Simulation summary

MACE-MPA-0 (machine-learned potential) predicts that a neutral missing Ga atom (VGa) in URuGa [P31m] (27-atom cell, chemical potentials of the pure elements) has an energy of formation of 1.52 eV.

PET-OMat-S (machine-learned potential) predicts that the neutral Cu interstitial (Cu_i) in Li2ScMnS4 [P2/m] (32-atom cell, chemical potentials of the pure elements) has an energy of formation of 0.40 eV.

vdW-DF3-opt1 gives a neutral Ag-on-Ir antisite in IrAg2Zn5 [C2/m] (32-atom cell, from the pure elements) (remark: doubtful: it includes the strain energy of another functional's geometry) an energy of formation of 0.84 eV.

r²SCAN+D3(BJ)-ATM gives a neutral Zn vacancy (site 1 of 4) in ZrTi3Zn8 [P3m1] (36-atom cell, from the pure elements) an energy of formation of 1.92 eV.

r²SCAN predicts that a neutral B vacancy (site 1 of 3) in NbW2MoB4 [Amm2] (24-atom cell, from the pure elements) has an energy of formation of 1.46 eV.

GGA-PBEsol predicts that a neutral missing Hg atom (VHg) (site 1 of 3) in ordered Cd0.4Hg0.6S0.2Te0.8 [Cm] (30-atom cell, chemical potentials of the pure elements) has an energy of formation of 1.40 eV.

HSE predicts that a neutral Se vacancy (3-fold site) in YVOSe2 [C2/m] (30-atom cell, from the pure elements) (remark: doubtful: it includes the strain energy of another functional's geometry) has an energy of formation of 3.72 eV.

SCAN+rVV10 predicts that neutral Ag on the Y site (AgY) in Ca3Y3AgS8 [R-3m] (30-atom cell, chemical potentials of the pure elements) (remark: doubtful: it includes the strain energy of another functional's geometry) has an energy of formation of 5.66 eV.

HSE predicts that a neutral Te interstitial (Te_i) in Sn2BiSb3Te8 [Cm] (42-atom cell, chemical potentials of the pure elements) (remark: doubtful: it includes the strain energy of another functional's geometry) has an energy of formation of 1.34 eV.

mBEEF gives a neutral missing B atom (VB) (site 1 of 2) in ordered In0.5Al1.5BP3 [P3m1] (36-atom cell, chemical potentials of the pure elements) (remark: doubtful: it includes the strain energy of another functional's geometry) an energy of formation of 1.88 eV.

GGA-PBEsol predicts that a neutral missing Ni atom (VNi) (site 2 of 3) in Fe4RhNi3 [Pmma] (32-atom cell, chemical potentials of the pure elements) has an energy of formation of 2.22 eV.

HSE predicts that a neutral missing Zn atom (VZn) (site 3 of 3) in MgAu6Zn5 [C2/m] (24-atom cell, chemical potentials of the pure elements) (remark: doubtful: it includes the strain energy of another functional's geometry) has an energy of formation of 0.80 eV.

r²SCAN+rVV10 gives a neutral O interstitial (O_i) in gillardite (H6Cu3NiO6Cl2) (36-atom cell, chemical potentials of the pure elements) (remark: doubtful: it includes the strain energy of another functional's geometry) an energy of formation of 1.08 eV.

r²SCAN+SOC predicts that neutral Cu on the Pt site (CuPt) (next to 4 Cu and 8 Pt) in Pt3Cu2 [P4/m] (Pt-rich environment, 30 atoms per supercell) (remark: doubtful: it includes the strain energy of another functional's geometry) has an energy of formation of 0.09 eV.

r²SCAN+D3(BJ) predicts that neutral Sb on the Te site (SbTe) (site 3 of 8) in Bi2Sb4SeTe8 [P3m1] (45-atom cell, chemical potentials of the pure elements) has an energy of formation of 1.05 eV.

r²SCAN predicts that a neutral missing Ge atom (VGe) in Sr5Ge2Sb [Fmmm] (32-atom cell, chemical potentials of the pure elements) has an energy of formation of 2.63 eV.

GGA-PBEsol predicts that neutral Ba on the Sr site (BaSr) in BaSr2S3 [P-3m1] (24-atom cell, chemical potentials of the pure elements) has an energy of formation of 0.21 eV.

r²SCAN predicts that a neutral P interstitial in SrGeP2O8 [C2/c] (48-atom cell, from the pure elements) has an energy of formation of 4.22 eV.

SevenNet-l3i5 (machine-learned potential) gives neutral Sc on the In site (ScIn) in YSc3In2N6 [P-3m1] (36-atom cell, chemical potentials of the pure elements) an energy of formation of -4.20 eV.

r²SCAN+D3(BJ) predicts that a neutral missing C atom (VC) in Ti4GeC2P [P-6m2] (32-atom cell, chemical potentials of the pure elements) has an energy of formation of 3.17 eV.

PET-OMat-S (machine-learned potential) gives neutral Ga on the Al site (GaAl) in Ga3Al2N2P3 [I-4m2] (50-atom cell, chemical potentials of the pure elements) an energy of formation of 0.98 eV.

HSE gives a neutral Sn interstitial in Ag2CuSnS4 [I-4] (32-atom cell, from the pure elements) (remark: doubtful: it includes the strain energy of another functional's geometry) an energy of formation of -0.70 eV.

optPBE-vdW gives a neutral Sn-on-S antisite (site 7 of 8) in HfSn2PtS8 [P3m1] (36-atom cell, from the pure elements) (remark: doubtful: it includes the strain energy of another functional's geometry) an energy of formation of 1.52 eV.

HSE gives a neutral missing N atom (VN) in YTiNO2 [I212121] (40-atom cell, chemical potentials of the pure elements) (remark: doubtful: it includes the strain energy of another functional's geometry) an energy of formation of 3.49 eV.